Computed values

Task: estimate the PBEsol result for InO3Sc (C2/m).
Answer: V/N 12.5 Å³/atom

Q: What does PBEsol give for Al4CoNiPt2 (Amm2) (under +1.5% of biaxial strain in the (001) plane (on the ordered crystal's own axes))?
A: The a-axis lattice constant is 4.331 Å, the lattice parameter b is 5.698 Å and the c is 8.551 Å.

Task: estimate the PET-MAD-S 1.6 (machine-learned potential) result for CdHg2STe2 (11-20) (P3m1) (6.8 Å film).
Answer: specific surface energy 0.23 J/m^2

Task: estimate the PBEsol result for AlGaNa2O4 (Pc).
Answer: a-axis lattice constant 5.272 Å, lattice parameter b 7.109 Å and c 5.470 Å

Task: estimate the PBEsol result for neutral V_As (site 3 of 4) in Al3As4In2Sb (R3m) (30-atom cell, from the pure elements).
Answer: formation energy 2.56 eV

Q: What does PBE give for neutral V_Ge (site 4 of 7) in Ge11Sn5 (Pmm2) (32-atom cell, Sn-rich) (remark: doubtful: it includes the strain energy of another functional's geometry)?
A: The formation energy is 0.96 eV.

Q: What does SevenNet-l3i5 (machine-learned potential) give for Ni2Pd2Pt2Si3 (Amm2) (remark: doubtful: it relaxed to a cell whose proportions differ from the given one's by over 8%)?
A: The V/N is 13.9 Å³/atom.

Q: What does PBE give for hexagonal GeO2 (0001) (9.6 Å film)?
A: The ionization energy is 8.25 eV.

Q: What does HSE06 give for Sb_Se in a sheet of Al2SSe (1 in 9) (remark: doubtful)?
A: The total magnetic moment per cell is 1 μ_B.

Task: estimate the PET-OMat-S (machine-learned potential) result for neutral V_S (next to 3 Cd and 1 Zn) in CdS2Zn (P3m1) (36-atom cell, from the pure elements).
Answer: formation energy 1.98 eV

Task: estimate the PBE result for a (010)-oriented slab of NiPdSi2 (about 11 Å thick (on the ordered crystal's own axes)).
Answer: work function φ 4.59 eV

Q: What does HSE03 give for a two-dimensional crystal of Br2NbP2Sc (Pm) (3 layers)?
A: The calculated minimum vertical band gap is 1.284 eV.

Q: What does GW (G0W0@PBEsol) give for Al3GaP4 (Pm)?
A: The calculated VBM–CBM gap is 2.35 eV.

Task: estimate the LDA result for Pb2Se3Sn (100) (I4/mmm) (4.3 Å film) (remark: doubtful: it includes the strain energy of another functional's geometry).
Answer: specific surface energy 0.32 J/m^2

Task: estimate the PBE result for Al2GeLu2Si (Imm2) (remark: doubtful: it includes the strain energy of another functional's geometry).
Answer: ΔEf -0.46 eV atom⁻¹

Task: estimate the HSE06 result for Al_Ge (site 1 of 2) in Ge2SbScTe5 (P3m1) (1 in 8) (remark: doubtful).
Answer: total magnetic moment per cell 1 μ_B

Task: estimate the PBEsol result for neutral V_Te in a sheet of HfTe2 (36-atom cell).
Answer: geometric thickness (center to center of the outermost atoms) 3.773 Å, mean radial shift ⟨Δr⟩ of the defect's first neighbours (negative if inward) 0.400 Å and maximum host-atom displacement Δr_max 0.403 Å

Task: estimate the r2SCAN result for HfZrTa2Nb2V2C8 (R3m).
Answer: N(E) within ~0.4 eV of EF 0.355 states/eV per atom

Task: estimate the PBE result for a two-dimensional crystal of CuO2Sn (P4mm) (4 layers) (remark: doubtful).
Answer: N(E) within ~0.2 eV of EF 0.385 states/eV per atom

Q: What does LDA give for the (111) surface of Ni (Fm-3m) (12.2 Å film) (remark: doubtful)?
A: The net magnetic moment μ is 0.63 μB/atom.

Q: What does PBEsol give for neutral V_Si (site 1 of 2) in C5Nb2Si3 (Cm) (30-atom cell, from the pure elements)?
A: The formation energy is 3.27 eV.

Task: estimate the PBEsol result for a neutral Ge-on-Si antisite (site 2 of 3) in Si3C2Ge (P21) (24-atom cell, from the pure elements).
Answer: formation energy 0.77 eV

Q: What does revPBE+D3 give for the (11-20) surface of Cd2Zn3S4Te (R3m) (4.1 Å film)?
A: The calculated minimum vertical band gap is 2.920 eV.

Task: estimate the PET-OMAD-S (machine-learned potential) result for C3Ga4 (R-3m).
Answer: ΔEf 0.51 eV atom⁻¹

Q: What does HSE06 give for a two-dimensional crystal of MoO5V (P4/n) (1 layer) (remark: doubtful: this k-mesh is coarse for a metal)?
A: The CBM depth below vacuum is 5.24 eV.

Q: What does PBEsol give for chalcopyrite InLiTe2 (110) (I-42d) (4.6 Å film) (remark: doubtful: it includes the strain energy of another functional's geometry)?
A: The specific surface energy is 0.24 J/m^2.

Q: What does PBE give for a (10-10)-oriented slab of AuCuSn2 (about 7 Å thick)?
A: The work function φ is 4.07 eV.

Q: What does PBEsol give for AuCu I (110) (16.0 Å film)?
A: The work function φ is 5.01 eV.

Task: estimate the PBE+D3(BJ) result for In4SSe3 (C2/m).
Answer: ΔEf -0.50 eV atom⁻¹

Task: estimate the r2SCAN result for neutral Mg_Zn in MgO3Zn2 (I-4m2) (under -2.4% of biaxial strain in the (001) plane, 30-atom cell, from the pure elements).
Answer: formation energy -2.43 eV

Q: What does PBEsol give for the (111) surface of W (Im-3m) (6.4 Å film)?
A: The mean nearest-neighbour distance is 2.618 Å, the distance between the top and bottom atomic planes of the slab is 5.053 Å and the shortest interatomic contact is 2.527 Å.

Task: estimate the PET-MAD-S 1.6 (machine-learned potential) result for Sr_Cs in Br6Cs2Se (Fm-3m) (1 in 8).
Answer: substitutional energy -1.50 eV